Computed values

We ran vdW-DF on AlIn₂Sc₂N₅ (R3m) (at 2 GPa) and found that its calculated bandgap energy is 1.79 eV.

When Al₂Ga₂As₂PSb (P2) is calculated with SevenNet-l3i5 (machine-learned potential) (remark: without LO-TO splitting), the maximum zone-center phonon frequency (no LO-TO splitting) is 372 cm^-1.

We ran vdW-DF-cx on SnPbAuCl7 (P1) (remark: doubtful) and found that its average electron effective mass is 2.11 m₀.

When TiNbN (P4/nmm) is calculated with SevenNet-l3i5 (machine-learned potential), the elastic stiffness coefficient c44 is 47.44 GPa, the VRH Poisson's ratio is 0.334, the longitudinal wave velocity of the polycrystalline aggregate is 6.514 km s⁻¹, the polycrystalline shear wave velocity is 3.250 km s⁻¹ and the Debye temperature from elastic constants is 458.9 K.

When La2PdAl6 (P-3m1) is calculated with PBEsol, the electron-phonon resistivity at 300 K is 64.2 micro-ohm cm.

When CuY₂Ge (Amm2) is calculated with PBEsol, the formation energy from the elements is -0.62 eV per atom.

When Na₃AsSe₄ (I-43m) (constrained to the Na₃PSe₄ lattice) is calculated with ωB97X, the calculated Eg^dir is 6.239 eV.

We ran PET-OMAD-S (machine-learned potential) on PNO (P3₂) and found that its relative energy E_rel (reference: I212121 structure) is 24.30 meV atom⁻¹.

We ran r2SCAN+D4 on K3RbF4 (Cmmm) (remark: without LO-TO splitting) and found that its maximum zone-center phonon frequency (no LO-TO splitting) is 272 cm^-1.

When Ag₂Ba₂S₂Se (C2/m) (-1.5% equibiaxial strain in (001)) is calculated with SevenNet-l3i5 (machine-learned potential), the mean atomic volume is 28.6 Å³/atom.

We ran r2SCAN on LaRu2 (Fd-3m) (on the lattice of LaCo2) and found that its average nearest-neighbor distance ⟨dNN⟩ is 2.742 Å and its ⟨d⟩ from the Ru site to its 6 NNs is 2.593 Å.

We ran MACE-MPA-0 (machine-learned potential) on Mg2AlGa3O8 (R-3m) and found that its formation energy from the elements is -2.49 eV per atom.

We ran MGGAC on Ta₄GeSn₃ (Cmmm) and found that its calculated bandgap energy is 0.00 eV.

When AlZn₃Ag₂ (R-3m) is calculated with PBEsol, the lowest optical phonon frequency at Γ (imaginary shown as negative) is -44.56 cm^-1.

When Cu₂Ca₂SiGe (P-6m2) is calculated with PBEsol (remark: without LO-TO splitting), the maximum zone-center phonon frequency (no LO-TO splitting) is 310 cm^-1.

When Al₂In₃N₄Sb (R3m) is calculated with HSE06, the formation energy from the elements is -0.30 eV per atom.

We ran r2SCAN on Pd₄TaW (P4/mmm) and found that its mean atomic volume is 15.4 Å³/atom.

When ZnGa₆La (P4/mmm) is calculated with HSE06, the lowest optical phonon frequency at Γ (imaginary shown as negative) is 44.02 cm^-1.

When AlGa₃AsSb₃ (Pmm2) (-1.2% equibiaxial strain in (100)) is calculated with HSE06, the calculated Eg^dir is 1.099 eV, the E_strained − E_unstrained is 2.955 meV atom⁻¹ and the half-trace of the in-plane stress tensor (compression negative) is -1.476 GPa.

When Zn₂Mg₃O₅ (C2/m) (-0.75% equibiaxial strain in (010)) is calculated with HSE06, the longest Mg bond length in the first coordination shell is 2.109 Å and the (010) out-of-plane strain is 0.445 %.

We ran r2SCAN on Sn₂Ni₃Cu₃ (Fmmm) (-1.5% equibiaxial strain in (100)) (remark: without LO-TO splitting) and found that its maximum zone-center phonon frequency (no LO-TO splitting) is 255 cm^-1.

We ran HSE06+D3(BJ) on Mo₃TiS₆Te₂ (P3m1) and found that its mean atomic volume is 18.5 Å³/atom.

When LuCuSnS3 (P21/m) is calculated with PBEsol, the calculated bandgap energy is 1.03 eV.

Experimentally, C2HgN2S2 (C2/m) has a formation enthalpy of 200.8 kJ/mol (298.15 K). We ran HSE06+D3(BJ) on C₂HgN₂S₂ (P2₁/c) and found that its formation energy from the elements is 0.28 eV per atom.

We ran HSE06 on Bi₂PbCd (I-42d) and found that its mean atomic volume is 39.7 Å³/atom.

We ran r2SCAN on In₂S₂Te (Cc) and found that its calculated bandgap energy is 1.62 eV.

We ran SevenNet-l3i5 (machine-learned potential) on WCs₂O₂S₂ (C2/c) and found that its Debye temperature from elastic constants is 91.39 K.

We ran HSE06 on AlPtO₄ (Cmmm) and found that its calculated bandgap energy is 0.00 eV.

We ran r2SCAN on MoV₂Ti (Fm-3m) (constrained to the TiNb₂Mo lattice) (remark: doubtful) and found that its average nearest-neighbor distance ⟨dNN⟩ is 2.804 Å and its ⟨d⟩ from the V site to its 8 NNs is 2.804 Å.

We ran PBEsol on In6P2AsSb3 (P3m1) and found that its formation energy from the elements is -0.09 eV per atom.

When ZnAgCd (P-6m2) is calculated with LDA (VWN), the calculated bandgap energy is 0.00 eV.

We ran vdW-DF2 on CaSrCs₂I₆ (Fm-3m) and found that its calculated bandgap energy is 3.45 eV.